Formula & Space group & System & Theory & Total magnetic moment per atom [μ_B/atom] \\
\hline
Co3PtN & Pm-3m, #221 & -1% equibiaxial strain in (001) & LDA & 1.01 \\